AlN(0001) with a 3:4 ratio of adsorbed F to top-layer Al, surface F atom (bonded to Al, and to Ga of the adsorbate; 0.1 Å below the adsorbate-free surface's top heavy atom) beside intact adsorbed GaMe3, coverage 1.00 × 10¹⁴ cm⁻² / r²SCAN+rVV10 (remark: the slab has an unscreened polarization field; at best metastable, as a reacted form is lower; a bond of the surface opens) / bond length F-Al 1.72 Å / bond length F-Ga (to the adsorbate) 1.97 Å
bare Al(111), F atom (bonded to Al of the surface) of the adsorbed product of the step WF6 → WF5* + F*, coverage 0.91 per nm² / r²SCAN+rVV10 (remark: the product may have lower forms) / bond length F-Al (to the surface) 1.68 Å / height above the adsorbate-free surface's top heavy atom 1.9 Å